First-principles data

1. Si-N bond-breaking reaction in wet etching of silicon nitride (modeled as a Si(NHSiH$_3$)$_2$F-NHSiH$_3$ cluster) by aqueous OH⁻ with N(CH$_3$)$_4$⁺, 3 additional explicit water molecules, 1 M preassociated etchant, associative pathway: ωB97M-V/SMD//B3LYP-D4 (remark: this method missed its lab check; the change with temperature is unreliable; ωB97M-V's Si-N barriers are far below those from measured etch rates) Δ‡G at 80 °C (greatest increase from the reactants or any preceding local minimum) 45.4 kJ mol⁻¹, lg(k/s⁻¹) per bond from Eyring theory at 80 °C and c(preassociated etchant) = 1 mol/L 6.2
2. F⁻-induced Ge–H bond scission in the SiGe model cluster GeH(SiH$_3$)(OH)–H in water, explicit solvation by 3 further H2O, 1 mol dm⁻³ etchant, by an associative mechanism: ωB97M-V/SMD//B3LYP-D4 (remark: this method missed its lab check; the change with temperature is unreliable; rough, as its top isn't a saddle; ωB97M-V's barriers for Ge and SiGe are far above those from measured etch rates) Δ‡G at 80 °C (greatest increase from the reactants or any preceding local minimum) 159.7 kJ mol⁻¹, common logarithm of the transition-state theory (TST) rate per bond per second in 1 molar etchant at 80 °C -10.7
3. aqueous cleavage of the Sn-O bond of Sn(OH)3-OSn(OH)2CH3 (a cluster model of a tin-oxo resist) by water, hydrolysis in pure H₂O, 3 explicit waters in addition to the reactants: ωB97M-V/SMD//B3LYP-D4 (remark: this method missed its lab check; the change with temperature is unreliable; the metal has fewer neighbors than in many solids, so may react far more easily than its film; the metal may hold too few waters; ωB97M-V's barriers on metals are below measured ones; forms with a further bridge, which can be much lower, were left out) Δ‡G at 80 °C (greatest increase from the reactants or any preceding local minimum) 41.6 kJ mol⁻¹, log10 of the Eyring rate constant per bond (s⁻¹) in pure water at 80 °C 6.7, Δ‡G at 160 °C (greatest increase from the reactants or any preceding local minimum) 43.0 kJ mol⁻¹, log10 of the Eyring rate constant per bond (s⁻¹) in pure water at 160 °C 7.8
4. Si–C bond-breaking reaction of SiF$_3$-CH(SiH$_3$)$_2$ (a cluster modeling SiC or SiCO) with OH⁻ in water, explicit solvation by 3 further H2O, 1 mol dm⁻³ etchant, by an associative mechanism: ωB97M-V/SMD//B3LYP-D4 (remark: this method missed its lab check; the change with temperature is unreliable) Δ‡G at 80 °C (greatest increase from the reactants or any preceding local minimum) 126.2 kJ mol⁻¹, common logarithm of the transition-state theory (TST) rate per bond per second in 1 molar etchant at 80 °C -5.8
5. Si-O bond scission in Si(CH$_3$)(OH)$_2$-OSiH$_3$ (low-k SiCOH cluster model) by aqueous HF$_2$⁻ in the presence of NH$_4$⁺, 3 additional explicit water molecules, 1 M preassociated etchant, associative pathway: ωB97M-V/SMD//B3LYP-D4 (remark: this method missed its lab check; the change with temperature is unreliable) Δ‡G at 80 °C (greatest increase from the reactants or any preceding local minimum) 85.5 kJ mol⁻¹, lg(k/s⁻¹) per bond from Eyring theory at 80 °C and c(preassociated etchant) = 1 mol/L 0.2
6. aqueous-phase oxidation of SiF$_3$-Si(SiH$_3$)$_3$ (a model cluster for silicon) by HO$_2$⁻ at the Si-Si bond, explicit solvation by 3 extra waters, 1 molar etchant, oxidation in more than one elementary step: ωB97M-V/SMD//B3LYP-D4 (remark: this method missed its lab check; the change with temperature is unreliable) Δ‡G at 80 °C (greatest increase from the reactants or any preceding local minimum) 35.3 kJ mol⁻¹, common logarithm of the transition-state theory (TST) rate per bond per second in 1 molar etchant at 80 °C 7.6
7. aqueous reaction between the OH⁻ anion and SiH(SiH$_3$)$_2$-H (a cluster analogue of silicon) that breaks the Si–H bond, explicit solvation by 3 further H2O, 1 mol dm⁻³ etchant, by an associative mechanism: ωB97M-V/SMD//B3LYP-D4 (remark: this method missed its lab check; the change with temperature is unreliable) Δ‡G at 80 °C (greatest increase from the reactants or any preceding local minimum) 75.7 kJ mol⁻¹, common logarithm of the transition-state theory (TST) rate per bond per second in 1 molar etchant at 80 °C 1.7
8. aqueous cleavage of the B-O bond of B(OH)2-OSi(OH)3 (a cluster model of borosilicate glass) by F⁻ with NH4⁺, 3 additional explicit water molecules, 1 M preassociated etchant, associative pathway: ωB97M-V/SMD//B3LYP-D4 (remark: this method missed its lab check; the change with temperature is unreliable) Δ‡G at 80 °C (greatest increase from the reactants or any preceding local minimum) 68.7 kJ mol⁻¹, lg(k/s⁻¹) per bond from Eyring theory at 80 °C and c(preassociated etchant) = 1 mol/L 2.7
9. the aqueous cleavage of the Hf-N bond of Hf(NH2)3-NHHf(NH2)3 (a cluster model of a nitrogen-rich nitride of Hf) by HF, 3 further explicit waters, etchant at 1 mol/L, a path on which the metal first binds the new group: ωB97M-V/SMD//B3LYP-D4 (remark: this method missed its lab check; the change with temperature is unreliable; the metal has fewer neighbors than in many solids, so may react far more easily than its film; the metal may hold too few waters; ωB97M-V's barriers on metals are below measured ones; forms with a further bridge, which can be much lower, were left out) ΔG‡ at 80 °C (maximum rise in G from the reactants or any prior on- or off-path minimum) 48.6 kJ mol⁻¹, common logarithm of the transition-state theory (TST) rate per bond per second in 1 molar etchant at 80 °C 5.7
10. oxidation of the Ge–Si bond in SiGe (modeled by the cluster GeH$_2$(SiH$_3$)-SiH$_3$) by H$_2$O$_2$ combined with HF in aqueous solution, 3 extra waters included explicitly, relative to the preassociated etchant at 1 M, single-step oxidation path: ωB97M-V/SMD//B3LYP-D4 (remark: this method missed its lab check; the change with temperature is unreliable; ωB97M-V's barriers for Ge and SiGe are far above those from measured etch rates) Δ‡G at 80 °C (greatest increase from the reactants or any preceding local minimum) 128.0 kJ mol⁻¹, lg(k/s⁻¹) per bond from Eyring theory at 80 °C and c(preassociated etchant) = 1 mol/L -6.1
11. aqueous cleavage of the Si-N bond of SiCl(OH)2-NHSiH3 (a cluster model of nitride with leftover Cl) by water (helped by H3PO4), explicit solvation by 3 further H2O, 1 mol dm⁻³ etchant, by an associative mechanism: ωB97M-V/SMD//B3LYP-D4 (remark: this method missed its lab check; the change with temperature is unreliable; ωB97M-V's Si-N barriers are far below those from measured etch rates) Δ‡G at 80 °C (greatest increase from the reactants or any preceding local minimum) 61.0 kJ mol⁻¹, common logarithm of the transition-state theory (TST) rate per bond per second in 1 molar etchant at 80 °C 3.8, Δ‡G at 160 °C (greatest increase from the reactants or any preceding local minimum) 78.8 kJ mol⁻¹, common logarithm of the transition-state theory (TST) rate per bond per second in 1 molar etchant at 160 °C 3.4
12. the aqueous cleavage of the Ta-N bond of TaO(OH)2-NHTaO(OH)2 (a cluster model of the oxidised surface of a nitride of Ta) by H3PO4, 3 further explicit waters, etchant at 1 mol/L, a path on which the metal first binds the new group: ωB97M-V/SMD//B3LYP-D4 (remark: this method missed its lab check; the change with temperature is unreliable; the metal has fewer neighbors than in many solids, so may react far more easily than its film; the metal may hold too few waters; ωB97M-V's barriers on metals are below measured ones; forms with a further bridge, which can be much lower, were left out) ΔG‡ at 80 °C (maximum rise in G from the reactants or any prior on- or off-path minimum) 69.5 kJ mol⁻¹, common logarithm of the transition-state theory (TST) rate per bond per second in 1 molar etchant at 80 °C 2.6, ΔG‡ at 160 °C (maximum rise in G from the reactants or any prior on- or off-path minimum) 69.4 kJ mol⁻¹, common logarithm of the transition-state theory (TST) rate per bond per second in 1 molar etchant at 160 °C 4.6
13. Ga-O bond cleavage by HF in aqueous solution in Ga(OH)$_2$(H$_2$O)-OIn(OH)$_2$(H$_2$O) (a cluster model for In, Ga, Zn or Sn oxides such as IGZO or ITO), 3 extra explicit H2O, [etchant] = 1 M, incoming ligand coordinates to the metal first: ωB97M-V/SMD//B3LYP-D4 (remark: this method missed its lab check; the change with temperature is unreliable; the metal has fewer neighbors than in many solids, so may react far more easily than its film; the metal may hold too few waters; ωB97M-V's barriers on metals are below measured ones; forms with a further bridge, which can be much lower, were left out) Δ‡G at 80 °C (greatest increase from the reactants or any preceding local minimum) 27.3 kJ mol⁻¹, common logarithm of the transition-state theory (TST) rate per bond per second in 1 molar etchant at 80 °C 8.8
14. aqueous cleavage of the Hf-O bond of Hf(OH)3-OAl(OH)2(H2O) (a cluster model of doped or mixed HfO2) by F⁻, 3 extra explicit H2O, [etchant] = 1 M, incoming ligand coordinates to the metal first: ωB97M-V/SMD//B3LYP-D4 (remark: this method missed its lab check; the change with temperature is unreliable; the metal has fewer neighbors than in many solids, so may react far more easily than its film; the metal may hold too few waters; ωB97M-V's barriers on metals are below measured ones; forms with a further bridge, which can be much lower, were left out) Δ‡G at 80 °C (greatest increase from the reactants or any preceding local minimum) 58.5 kJ mol⁻¹, common logarithm of the transition-state theory (TST) rate per bond per second in 1 molar etchant at 80 °C 4.2
15. the aqueous cleavage of the Si-Ge bond of SiH(GeH3)(SiH3)-GeH3 (a cluster model of SiGe) by water, 3 further explicit waters, in pure water, associative path: ωB97M-V/SMD//B3LYP-D4 (remark: this method missed its lab check; the change with temperature is unreliable; rough, as its top isn't a saddle; ωB97M-V's barriers for Ge and SiGe are far above those from measured etch rates) Δ‡G at 80 °C (greatest increase from the reactants or any preceding local minimum) 129.9 kJ mol⁻¹, log10 of the Eyring rate constant per bond (s⁻¹) in pure water at 80 °C -6.3, Δ‡G at 160 °C (greatest increase from the reactants or any preceding local minimum) 142.5 kJ mol⁻¹, log10 of the Eyring rate constant per bond (s⁻¹) in pure water at 160 °C -4.2
16. the aqueous cleavage of the Si-Ge bond of SiH2(GeH3)-GeH3 (a cluster model of SiGe) by OH⁻ with N(CH3)4⁺, 3 further explicit waters, etchant at 1 mol/L, its parts already together, associative path: ωB97M-V/SMD//B3LYP-D4 (remark: this method missed its lab check; the change with temperature is unreliable; a structure keeps a stray imaginary mode; the vibrations don't confirm a saddle; ωB97M-V's barriers for Ge and SiGe are far above those from measured etch rates) Δ‡G at 80 °C (greatest increase from the reactants or any preceding local minimum) 57.9 kJ mol⁻¹, lg(k/s⁻¹) per bond from Eyring theory at 80 °C and c(preassociated etchant) = 1 mol/L 4.3